[SevenNet-0 (machine-learned potential)] AsHfSc (space group Pmm2, #25): E_mix (ref. Sc2As and Hf2As, both P4/nmm) = 24.78 meV atom⁻¹
[SevenNet-0 (machine-learned potential)] As2Hf3Sc (space group P-4m2, #115): E_mix (ref. Sc2As and Hf2As, both P4/nmm) = 19.13 meV atom⁻¹